{"formula": "GeIrPtSi", "sg": "Pm", "xc": "PBE", "DOS near EF (about ±0.2 eV) [states/eV per atom]": 0.160}
{"formula": "PtPd2CoSi4", "sg": "Pm", "xc": "MACE-MPA-0 (machine-learned potential)", "average volume per atom [Å^3/atom]": 14.1}
{"formula": "LaLiP2Pb", "sg": "Pmmm", "case": "-2.25% biaxial strain parallel to (001)", "xc": "vdW-DF-cx", "DOS near EF (about ±0.2 eV) [states/eV per atom]": 0.287, "average in-plane stress (tensile positive) [GPa]": -3.698}
{"formula": "wurtzite AsB", "sg": "P63mc", "xc": "PBEsol", "nearest-neighbor distance averaged over all atoms [Å]": 2.063, "lattice parameter along the a axis [Å]": 3.361, "unit-cell parameter c [Å]": 5.565, "avg. NN distance at the B site (4 neighbors) [Å]": 2.068}